Simulation summary

GGA-PBEsol run on Cl1 Cr1 O1, 2D slab finished: electron affinity (EA) = 4.88 eV
DFT-LDA run on MoS3, sheet, -0.5% biaxial strain in its plane (remark: doubtful: the cell may not be fully relaxed) finished: electron affinity (EA) = 5.72 eV
DFT-LDA run on HfZrSe4, sheet finished: electron affinity (EA) = 5.36 eV
HSE06@PBE run on MoO3, sheet finished: electron affinity (EA) = 6.35 eV
GGA-PBE run on Pt1 S1 Se1, 2D slab (remark: doubtful) finished: electron affinity (EA) = 4.78 eV
HSE run on WMo2S6, sheet, +1.2% biaxial strain in its plane finished: electron affinity (EA) = 4.39 eV
DFT-LDA run on CrMoO6, sheet (remark: doubtful) finished: electron affinity (EA) = 7.70 eV
GGA-PBEsol run on platinum selenide PtSe₂, 2D slab finished: electron affinity (EA) = 4.37 eV
r²SCAN run on GeSe, sheet finished: electron affinity (EA) = 3.35 eV
HSE run on lead tin oxide PbSnO₂, 2D slab, +2% uniaxial strain in its plane, at right angles to a shortest lattice vector, other dimensions held finished: electron affinity (EA) = 1.96 eV
GGA-PBE run on SnSSe, sheet (remark: doubtful) finished: electron affinity (EA) = 5.43 eV
GGA-PBEsol run on WTe2, sheet, +0.5% biaxial strain in its plane finished: electron affinity (EA) = 3.62 eV